Computed values

r²SCAN predicts that Li2PbF6 (lithium hexafluoroplumbate) [No. 146] has a lattice constant a of 5.280 Å and a lattice constant c of 13.80 Å.
r²SCAN gives neutral interstitial oxygen in Ir2O7Sc2 [No. 227] (supercell of 44 atoms) a density of states within about 0.4 eV of the Fermi level of 0.366 states/eV per atom.
r²SCAN gives a barium substitutional on lanthanum in Ga3LaNi [No. 107] (substitution level 1/5) a lattice constant a of 4.313 Å, a lattice constant c of 10.26 Å, a mean distance from the doped site to its 17 nearest neighbours of 3.374 Å and a change in volume per atom of 1.912 %.
r²SCAN gives a thallium substitutional on aluminum (4-fold site) in Ag4Al3Sr2Zn [No. 115] (substitution level 1/12) a lattice constant a of 4.581 Å, a lattice constant c of 10.62 Å, a mean distance from the doped site to its 4 nearest neighbours of 2.826 Å and a change in volume per atom of 1.261 %.
r²SCAN+D3(BJ) gives a tellurium substitutional on titanium in 1T-titanium diselenide (substitution level 1/9) a substitution energy of 4.34 eV.
PET-MAD-S 1.6 (machine-learned potential) gives the (100) facet of CaGaPt2Si [No. 129] (8.3 Å thick film) a surface energy of 1.06 J/m2.
r²SCAN+SOC predicts that PtTa8 [No. 139] (remark: doubtful: it includes the strain energy of another functional's geometry) has an energy of formation of -0.21 eV/atom.
r²SCAN gives the (100) surface of Zr2PtSi2 [Immm] (5.7 Å film) a density of states within about 0.2 eV of the Fermi level of 0.667 states/eV per atom.
rVV10 gives InPbTe [C2/m] a volume of 39.5 Å³/atom.
optB86b-vdW predicts that the (001) surface of Ni4InSn6 [I-42m] (14.1 Å film) (remark: doubtful: it includes the strain energy of another functional's geometry) has a surface energy of 0.68 J/m2.
r²SCAN gives PtGe2 [P-1] a density of states within about 0.4 eV of the Fermi level of 0.398 states/eV per atom.
GGA-PBEsol predicts that a neutral Ga-on-In antisite (site 1 of 2) in Sc3In3Ga2N8 [C2/m] (48-atom cell, from the pure elements) has a defect formation energy of -0.69 eV.
HSE predicts that the (0001) facet of AgAu2Zn4 [No. 166] (13.8 Å thick film) (remark: doubtful: it includes the strain energy of another functional's geometry) has a surface energy of 0.85 J/m2.
vdW-DF2 predicts that the (001) facet of BaSiTe3 [No. 2] (7.9 Å thick film) has an electron affinity of 4.12 eV.
PET-OMat-S (machine-learned potential) gives a barium substitutional on lanthanum in La2MgO6Sn [No. 148] (substitution level 1/6) a substitution energy of 3.44 eV.
r²SCAN gives the neutral fluorine vacancy (next to 1 V) in F4Rb2V [No. 139] (28-atom supercell, referenced to the pure elements) a defect formation energy of 6.36 eV.
PET-OMAD-S (machine-learned potential) gives the (100) facet of GaIn4SeTe4 [No. 44] (8.5 Å thick film) a surface energy of 0.34 J/m2.
HSE predicts that Ag2Cu [No. 156] has a density of states within about 0.4 eV of the Fermi level of 0.227 states/eV per atom.
HSE gives an indium substitutional on germanium in KGeCl3 (potassium germanium chloride) [No. 11] (substitution level 1/6) a calculated widest gap near the Fermi level of 2.075 eV, a calculated gap between filled and empty levels of 1.487 eV, a net spin moment of the cell of 1 μB and a largest spin moment on one atom of 0.265 μB.
HISS gives the (10-10) facet of F6MgPd [No. 148] (5.8 Å thick film) a work function of 11.19 eV.
GGA-PBEsol predicts that Cu substituting for Cd (site 2 of 2) in Cd2Zn3Te5 [Cm] (1 in 6) has a substitution energy of 1.07 eV.
GGA-PBEsol predicts that SbTa [No. 198] has a Poisson's ratio (Hill average) of 0.302, a longitudinal speed of sound in a polycrystal of 4.459 km/s, a transverse speed of sound in a polycrystal of 2.373 km/s and an elastic Debye temperature of 293.4 K.
HSE predicts that Gd4Nb4O15P [No. 1] (remark: doubtful) has a calculated widest gap near the Fermi level of 1.448 eV.
GGA-PBEsol predicts that a silicon substitutional on indium (6-fold site) in CaIn4MnSe8 [No. 160] (substitution level 1/8) has a substitution energy of 1.03 eV.